Task: estimate the r²SCAN molecular dynamics result for the recoil ejection of NH from the surface of β-Si3N4(0001) with 6.0 Cl and 6.0 NH per nm² (COM kick to NH along the outward normal, E_recoil = 11.86 eV, 2 N-Si bonds to slab, group's N at depth 1.88 Å from topmost atom, A_cell = 1.50 nm², T = 0 K, one run).
Answer: magnetic moment summed over the atomic spheres of the NH at 4.51 fs 0.00 μB, magnetic moment summed over the atomic spheres of the NH at 9.86 fs 0.00 μB, magnetic moment summed over the atomic spheres of the NH at 17.16 fs 0.37 μB, magnetic moment summed over the atomic spheres of the NH at 27.68 fs 0.82 μB, magnetic moment summed over the atomic spheres of the NH at 42.75 fs 0.92 μB and magnetic moment summed over the atomic spheres of the NH at 85.84 fs 1.23 μB